Br<sub>2</sub>GaI (space group C2/m) by HSE06+BSE → binding energy of the first direct exciton 1.191 eV, E<sub>opt</sub> (first bright exciton) 3.023 eV, n at 589 nm including e–h interaction 2.127
S<sub>2</sub>Sc<sub>2</sub>Se (space group R3m) by B1WC → computed band gap 2.14 eV
Cu2CdIn2Se5 (space group Cm) by SevenNet-l3i5 (machine-learned potential) → lowest Γ-point phonon frequency excluding acoustic modes (imaginary reported as negative) 36.38 cm^-1
LuAlH<sub>6</sub> (lutetium aluminum hydride) (space group R-3m) by PBEsol → volume per atom 7.8 Å^3/atom